Within DFT-LDA, In4PSb3 (space group Pmm2) is found to have a shear modulus (Hill average) of 24.53 GPa, a Young's modulus (Hill average) of 63.41 GPa, a Poisson's ratio (Hill average) of 0.293, a Vickers hardness (empirical estimate) of 3.704 GPa, a longitudinal speed of sound in a polycrystal of 3.841 km/s and a transverse speed of sound in a polycrystal of 2.080 km/s.